Computed values

* Zr3Sc2Ge4 (001) surface (space group #92): DFT (r2SCAN) surface energy 1.61 J/m2
* Cu2GaAlSe4 (space group I-4), (101) surface: DFT (r2SCAN) surface energy 0.45 J/m2
* Fe6Ge2B (11-20) surface (space group #189): DFT (r2SCAN) surface energy 1.82 J/m2
* RuV3Zr2 (20-23) surface (space group #194): DFT (r2SCAN) surface energy 2.53 J/m2
* Bi4KCs4 (20-1) surface (space group #12): r2SCAN+rVV10 (remark: perhaps lowered by a distortion) surface energy 0.21 J/m2
* CuZr4C2N (0001) surface (space group #166): DFT (r2SCAN) surface energy 1.58 J/m2
* NiZr5Sb3 (21-30) surface (space group #193), spin polarisation off: DFT (PBEsol) surface energy 1.52 J/m2
* Nb3C2 (20-1) surface (space group #12): DFT (r2SCAN) surface energy 2.08 J/m2
* Au2TlBi4 (space group P42/mnm), (210) surface: r2SCAN+rVV10 surface energy 0.48 J/m2
* Mn3Al2B2 (space group Cmmm), (151) surface: DFT (r2SCAN) surface energy 2.06 J/m2
* lithium cadmium vanadate (LiCdVO4) (space group #63), (011) surface plane: r2SCAN+U surface energy 0.66 J/m2
* SnGe7 (211) surface (space group #215): r2SCAN+rVV10 surface energy 1.18 J/m2
* SnTi2PbO6 (100) surface (space group #99): DFT (r2SCAN) surface energy 0.94 J/m2
* W4TiHf (211) surface (space group #216): DFT (r2SCAN) surface energy 3.30 J/m2
* GaCo4Y4 (20-1) surface (space group #12): DFT (r2SCAN) surface energy 1.21 J/m2
* Sn3Ge (113) surface (space group #115): r2SCAN+rVV10 surface energy 0.81 J/m2